Computed values

Formula	Space group	Functional	Remark	E_mix (ref. Rb2RuO2Cl4 and K2RuO2Cl4, both I4/mmm) [meV atom⁻¹]
KRbRuO2Cl4	I-4m2	HSE06	doubtful: it includes the strain energy of another functional's geometry	1.962